| Formula | Case | Functional | Remark | Filled Kohn-Sham defect level of H relative to the conduction band minimum (CBM) in the -1 charge state [eV] |
|---|---|---|---|---|
| interstitial H in amorphous In-Ta oxide (In:Ta = 5:1) | mean over sites | HISS | a learned potential made the glass; leaves out levels buried in the valence band, so may be too shallow | -3.08 |
| interstitial H in amorphous Ga-Sn-Zn-O with an Ga:Sn:Zn atomic ratio of 1:2:4 | average over sites | DD-PBE0 | a learned potential made the glass; leaves out levels buried in the valence band, so may be too shallow | -2.96 |